Ga2Pd2GdSi in Cmmm
functional: HSE06 hybrid DFT
incompressibility: 128 GPa

Au3BaGe in P4/nmm
functional: r2SCAN meta-GGA
incompressibility: 75 GPa

AuCu5La2 in Amm2
functional: DFT (PBEsol)
incompressibility: 83 GPa

AgAu2Y3CdMg2 in Amm2
functional: MACE-MPA-0 (machine-learned potential)
incompressibility: 66 GPa

Na2PbI4 in Cmmm
functional: HSE12s
incompressibility: 10 GPa

HfZr3Pd2 in P4mm
functional: DFT (PBEsol)
incompressibility: 139 GPa

MgScPd4Sn2 in R-3m
functional: DFT (PBEsol)
incompressibility: 134 GPa

BiInS in C2/m
functional: PET-OMat-S+D3(BJ) (machine-learned potential)
incompressibility: 19 GPa

TiNb10 in C2/m
functional: DFT (PBEsol)
incompressibility: 175 GPa

Ge7Si5C2 in R3m
functional: MACE-MPA-0 (machine-learned potential)
incompressibility: 81 GPa

Au2ScYGe2 in P3m1
functional: PET-MAD-S 1.6 (machine-learned potential)
incompressibility: 99 GPa

FeLaBa2O6 in Fm-3m
functional: DFT (PBEsol)
remark: not the ground state
incompressibility: 138 GPa